Calculated properties

## Ga2AlAs2Sb5 (R3m)
MACE-MPA-0 (machine-learned potential) results
single-crystal elastic constant C44: 14.00 GPa
Hill-averaged Poisson ratio: 0.393
longitudinal acoustic velocity (polycrystalline average): 3.115 km/s
S-wave velocity of the polycrystalline material: 1.308 km/s
elastic-constant Debye temperature T_D: 141.2 K

## NaInSe2 (sodium indium selenide) (No. 164), -3% equibiaxial strain in (0001)
HSE06 results
calculated E_g: 2.03 eV

## B4P2AsSb (No. 38)
PBEsol results
lowest optical-branch frequency at the BZ center (negative for an imaginary mode): 111.5 cm^-1

## Ti-Al-Cu compound Ti2AlCu (No. 123)
EAM (force field) results
remark: doubtful: it relaxed to a cell whose proportions differ from the given one's by over 8%
bulk modulus B_0: 103 GPa

## Na2MgSnSe4 (sodium magnesium tin selenide) (No. 82)
LDA results
remark: doubtful: it relaxed to a cell whose proportions differ from the given one's by over 8%
calculated minimum direct band gap: 1.588 eV

## Sc6CuAuIn4 (I4/mmm), +1.5% biaxial strain in the (001) plane
PBEsol results
V/N: 20.5 Å3/atom

## ScHBrI (No. 160)
rVV10 results
single-crystal elastic constant C13: 9.04 GPa
single-crystal elastic constant C33: 40.93 GPa
single-crystal elastic constant C44: 6.84 GPa
Hill-averaged Poisson ratio: 0.280

## Mn-Al-Sn compound MnAlSn (No. 62)
HSE06 results
unit-cell parameter a: 6.508 Å
b-axis length: 3.229 Å
c lattice constant: 8.619 Å
density: 7.358 g/cm^3
average nearest-neighbour interatomic distance: 2.595 Å
minimum first-shell distance around Mn: 2.572 Å

## ZnCd2HgSe4 (Pmm2)
r2SCAN results
V/N: 27.3 Å3/atom

## β-Sn (No. 141)
r2SCAN results
phonon resistivity ρ_ph perpendicular to c at T = 300 K: 9.380 μΩ cm
e-ph resistivity at 300 K (I ∥ c): 15.99 μΩ cm
electron-phonon coupling constant λ: 0.787
electron mean free path at 300 K: 8.647 nm
experiment: resistivity = 9.9 μΩ cm (β, single crystal, in the basal plane, 298 K), resistivity = 13.3 μΩ cm (tetragonal, along c, 298 K), electron–phonon coupling constant = 0.72 (tunnelling)

## Ti-Pt-Pd compound Ti2PtPd (No. 65)
MACE-MPA-0 (machine-learned potential) results
remark: without LO-TO splitting
highest-frequency Γ mode without LO–TO splitting: 253 cm^-1

## BaSrPtBr (barium strontium platinum bromide) (No. 11)
OFR2 results
remark: doubtful: it includes the strain energy of another functional's geometry
enthalpy of formation: -1.39 eV/atom

## GaAl2Ge (gallium aluminum germanide) (No. 160)
PET-OMat-S (machine-learned potential) results
isotropic shear modulus μ (Hill approximation): 17.64 GPa
polycrystalline Young's modulus (Hill): 48.02 GPa
single-crystal elastic constant C11: 83.43 GPa
single-crystal elastic constant C12: 58.91 GPa
single-crystal elastic constant C13: 39.23 GPa
single-crystal elastic constant C33: 80.28 GPa

## LaPO4 (No. 88)
SevenNet-l3i5 (machine-learned potential) results
single-crystal elastic constant C44: 42.20 GPa
Hill-averaged Poisson ratio: 0.365
longitudinal acoustic velocity (polycrystalline average): 5.977 km/s
S-wave velocity of the polycrystalline material: 2.759 km/s
elastic-constant Debye temperature T_D: 397.9 K
experiment: LaPO4 (monazite, P21/c): Poisson's ratio = 0.28

## Ag8TeF6 (No. 148)
MS1 results
calculated E_g: 0.00 eV

## AuAg3In2 (Amm2)
HSE06 results
V/N: 19.2 Å3/atom